When an m-Hf0.5Zr0.5O2 (-111) slab in vacuum (P21/c, 6 cation layers) (Hf and Zr in alternate planes, with 2 H2O taken up on each face, doped with 1 La for Hf and 1 interstitial H per 44 Å² cell, dopants in the outermost cation layer at the face with the higher vacuum level before doping) is calculated with LDA on r²SCAN+rVV10 geometries (remark: the same calculation in r2SCAN+rVV10 missed its lab check), the dopant segregation energy (mid-film reference, negative when segregation is favored) is -1.351 eV per La.